Calculated properties

Crystal  System  Theory  Remark  Bond length O-Ir [Å]  Bond length O-P (to the adsorbate) [Å]
O-covered Ir(111) (0.25 ML, fcc sites, 2×2)  surface O atom (bonded to Ir, and to P of the adsorbate; 0.9 Å above the adsorbate-free surface's top heavy atom) beside reacted PCl3 (split into Cl2P (on Ir and O) and Cl (on Ir)), adsorbed at an areal density of 0.98/nm²  r2SCAN+rVV10  other products may be lower  2.16  1.53